DFT results

Formula  Case  Method  Remark  Result
the reaction tmm* + O* → CH2C(CH)CH2* + OH* on Ru(10-15)  tmm: trimethylenemethane  harmonic transition-state theory on RPBE//rev-vdW-DF2  -  base-10 logarithm of the per-site forward rate constant in s⁻¹ at 200 °C and unit coverages -5.9; base-10 logarithm of the per-site forward rate constant in s⁻¹ at 300 °C and unit coverages -2.5; base-10 logarithm of the per-site forward rate constant in s⁻¹ at 400 °C and unit coverages -0.2; log10 of the backward rate constant in site⁻¹ s⁻¹ at 300 °C and unit coverages -1.3
the reaction Mo(CH2CHCHCH2)* + O* → Mo(CH2CHCCH2)* + OH* on Mo(110)  -  harmonic transition-state theory on r2SCAN+rVV10//rev-vdW-DF2  the same calculation in rev-vdW-DF2 missed its lab check on barriers  base-10 logarithm of the per-site forward rate constant in s⁻¹ at 200 °C and unit coverages -5.4; base-10 logarithm of the per-site forward rate constant in s⁻¹ at 300 °C and unit coverages -2.1; base-10 logarithm of the per-site forward rate constant in s⁻¹ at 400 °C and unit coverages 0.3